DFT results

Within r2SCAN+rVV10, CHF3(ads) on a-SiO2, OH site density 4.1 /nm² (coverage 0.69 per nm², intact) (remark: this method missed its lab check; one small patch, and a learned potential made the glass; the surface is metastable, as it has a lower form) is found to have an adsorption energy (negative if bound) of -0.42 eV.
Within r2SCAN meta-GGA, an O atom (bonded to 2 In and 1 Ga; 3.18 Å from the defect) at interstitial H (charge +1; as a hydroxyl; nearest metals Zn at 2.5 Å, In at 2.7 Å, Ga at 2.8 Å, Ga at 3.0 Å and In at 3.1 Å) in amorphous In-Ga-Zn oxide (In:Ga:Zn = 3:1:2) (remark: not checked against measurements; a learned potential made the glass; the structure isn't a minimum in HSE06; without the cell's charged background, about 0.2 eV higher per unit of positive charge; with the core hole its sign may differ) is found to have an initial-state O 1s binding-energy shift (relative to its element's mean in the defect-free film) of -0.31 eV and an initial-state O 1s binding-energy shift (relative to the same atom without the defect) of -0.01 eV.
Within rev-vdW-DF2, H atom transfer from adsorbed SiHI to the Si-terminated TaSi2(10-12) surface, leaving SiI* is found to have a Si-H distance in the transition state (breaking bond) of 1.98 Å, a magnitude of the transition state's imaginary frequency (rigid slab) of 362 cm-1, a net Bader charge on the adsorbate in the transition state of -0.51 e and a zero-point correction to the forward barrier of -0.04 eV.
Within r2SCAN meta-GGA, a La-for-Mg substitution in MgO is found to have a unpaired electrons (charge +1) of 0.0 and a unpaired electrons (charge 0) of 1.
An O atom (bonded to 1 In and 2 Ga at 1.81 to 2.15 Å) in InGaZnO4 (amorphous, low density, 5.53 g/cm³) (defect-free, quenched sample 5) was studied in LAK on r2SCAN geometries (remark: such values missed their lab check; a learned potential made the glass), where its quadrupole coupling C_Q of ¹⁷O equals 5.17 MHz.
3L-MoSe2 in the AbA/BcB/CaC configuration (sites lettered from the bottom, anions in capitals, doped by two symmetric gates, carriers at 300 K, atoms held fixed) was studied in r2SCAN+rVV10 (remark: not checked against measurements; rough if the carriers fill a light pocket), where its Fermi level minus the valence band maximum with 3×10¹³ holes per cm² equals -66 meV, its Fermi level minus the valence band maximum with 1×10¹³ holes per cm² equals -8 meV, its Fermi level minus the valence band maximum with 0.3×10¹³ holes per cm² equals 32 meV, its Fermi level minus the conduction band minimum with 0.3×10¹³ electrons per cm² equals -73 meV, its Fermi level minus the conduction band minimum with 1×10¹³ electrons per cm² equals -41 meV and its Fermi level minus the conduction band minimum with 3×10¹³ electrons per cm² equals -9 meV.
An O atom (bonded to 4 Zn; to 1 In and 3 Zn without the defect; 3.36 Å from the defect) at interstitial H (charge -1; as a hydroxyl; nearest metals Zn at 2.5 Å, In at 2.5 Å, Zn at 2.6 Å, Zn at 2.6 Å and In at 2.7 Å) in a-In–Ga–Zn–O with cation ratio In:Ga:Zn = 1:1:4 was studied in r2SCAN meta-GGA (remark: not checked against measurements; a learned potential made the glass; it may ionize in a larger cell; metals trap two of the electrons, and in HSE06 such forms are almost never as stable as charge +1; includes a lasting rearrangement of the glass; without the cell's charged background, about 0.2 eV higher per unit of positive charge; with the core hole its sign may differ), where its initial-state O 1s binding-energy shift (relative to its element's mean in the defect-free film) equals -0.24 eV and its initial-state O 1s binding-energy shift (relative to the same atom without the defect) equals -0.01 eV.
monoclinic (P21/c) HfO2 with Cd on 6.25% of the cation sites and compensating vacancies on 3.12% of the O sites (stress-free, one quasi-random Hf30Cd2O62 cell) was studied in r2SCAN meta-GGA (remark: not checked against measurements), where its energy relative to the polar Pca21 phase equals -48.8 meV per formula unit.
the transition state of the gas-phase reaction MoOF4 + Si(OCH3)(OSiH3)3 → MoO(OSi(OSiH3)3)F3 + CH3F (singlet path; second reactant: a molecular model of a methoxy group; surface modeled: silica) was studied in ωB97X-D3(BJ), where its Mo-F distance (breaking bond) equals 2.05 Å, its Mo-F Mayer bond order (breaking bond) equals 0.42, its C-O distance (breaking bond) equals 2.12 Å, its C-O Mayer bond order (breaking bond) equals 0.25, its Mo-O distance (forming bond) equals 1.97 Å and its Mo-O Mayer bond order (forming bond) equals 0.60.
single Ru adatom on a free-standing h-BN monolayer containing a single N vacancy was studied in rev-vdW-DF2 on r2SCAN+rVV10 geometries (remark: the same calculation in r2SCAN+rVV10 missed its lab check), where its binding energy (at its deepest site, against the free atom, positive if bound) equals 6.46 eV, its energy relative to the free atom (at the transition state for passing through) equals -2.56 eV, its energy relative to an adatom on the pristine sheet (at its deepest site) equals -5.31 eV and its energy relative to an adatom on the pristine sheet (at the transition state for passing through) equals -1.41 eV.
c-[C(CHC)CCCHCH]* → CCHCHC(C)CHC* on Rh(211) was studied in r2SCAN+rVV10//rev-vdW-DF2 (remark: the same calculation in rev-vdW-DF2 missed its lab check; the slab's lower magnetic state isn't used), where its activation barrier from the adsorbed reactant equals 0.55 eV.
Within LAK + Boltzmann transport with a constant mean free path, hexagonal CaCuBi (P63/mmc) (r2SCAN structure) (remark: not checked against measurements; without dispersion, so weakly bound layers or chains may lie too far apart; its Fermi surface is small, so slight doping could change this greatly; it has a gap, or nearly one, in some functional, so may be no metal) is found to have a transverse orbital magnetoresistance Δρ/ρ (averaged over three axes, with field times mean free path at 100 T nm) of 7.1 %, a transverse orbital magnetoresistance Δρ/ρ (averaged over three axes, with field times mean free path at 1000 T nm) of 310 %, a longitudinal orbital magnetoresistance Δρ/ρ (averaged over three axes, with field times mean free path at 100 T nm) of 0.88 % and a longitudinal orbital magnetoresistance Δρ/ρ (averaged over three axes, with field times mean free path at 1000 T nm) of 9.8 %.
cyclo[CCCCHCHCH] adsorbate on the Al-terminated (100) surface of RuAl was studied in rev-vdW-DF2, where its shortest bond from adsorbate C to surface Ru equals 2.31 Å, its shortest bond from adsorbate C to surface Al equals 1.96 Å, its longest C-C bond length within the adsorbate equals 1.43 Å and its C-H bond length within the adsorbate equals 1.09 Å.
Within transition-state theory on HSE06-D3(BJ)//r2SCAN+rVV10, the reaction Ru(C6H6)(chd) → Ru(C6H6)* + chd (Ru(C6H6)(chd) = (benzene)(1,3-cyclohexadiene)ruthenium) on amorphous TiO2 with 4.1 OH/nm² (1.46 nm² cell, gas at 10 Pa) (remark: r2SCAN+rVV10 missed its lab check on sticking probabilities; a higher saddle may lie on the way; a lower path may exist; an upper limit; its electronic state is in doubt; one patch of a glass that a learned potential made; with estimated vibrations) is found to have a log10 of the rate constant of the reaction from the adsorbed state in s⁻¹ (250 °C) of -2.0.
a (0001) slab in vacuum with 4 cation layers cleaved from bulk wurtzite ZnO (space group P6_3mc) (2×2 cell, with 2 × (F⁻ added on the positive face and H⁺ added on the negative face) per 36 Å² cell) was studied in r2SCAN+rVV10 (remark: not checked against measurements; rough, as the bare film leaves this phase), where its energy change from the bare film (per pair of charges put on the faces, taking up HF, negative if favorable) equals -2.156 eV.
the dissociation step *CH3NCH → *CH3N + *CH on the (110) facet of CoAl terminated by both Al and Co was studied in rev-vdW-DF2 (remark: this method missed its lab check), where its activation barrier from the adsorbed reactant equals 1.09 eV.